Computed values

Within DFT-r2SCAN, the (011) surface of Sr₂PbO₄ (Pbam, No. 55) is found to have a surface energy per unit area of 0.97 J m-2.

YF₂ (I4/mmm, No. 139) was studied in DFT-r2SCAN (remark: the magnetic order is undecided), where its largest local moment equals 0.20 μ_B, its saturation magnetisation μ_0M_s equals 0.22 T and its modulus of the electron spin polarization P(E_F) equals 31 %.